- (001) Hf1 N3 Zr2 surface [Immm, no. 71], t_film = 4.8 Å: PBE (remark: doubtful: it includes the strain energy of another functional's geometry) surface energy γ 2.59 J/m^2